Simulation summary

compound & space group & theory & result \\
\hline
Nb₂CN & R3̄m & r²SCAN & mass density 7.942 g/cm^3; nearest-neighbor distance averaged over all atoms 2.201 Å \\
Ni₂Ti₂As₃F₃ & R3 & PBE & mass density 4.191 g/cm^3; nearest-neighbor distance averaged over all atoms 2.133 Å; unit-cell parameter a 5.736 Å; unit-cell edge length c 20.64 Å; ⟨d⟩ from the As site to its 4 NNs 2.442 Å \\
In4B2As3Sb3 & C2 & r²SCAN & mass density 5.868 g/cm^3; nearest-neighbor distance averaged over all atoms 2.354 Å; unit-cell parameter a 17.26 Å; cell parameter along the b axis 6.022 Å; unit-cell edge length c 5.833 Å; lattice angle β of the conventional cell 91.50 deg \\
C7Sn & P3m1 & PBEsol & mass density 5.391 g/cm^3; nearest-neighbor distance averaged over all atoms 1.635 Å; unit-cell parameter a 2.611 Å; unit-cell edge length c 10.58 Å; ⟨d⟩ from the C site to its 4 NNs 1.702 Å \\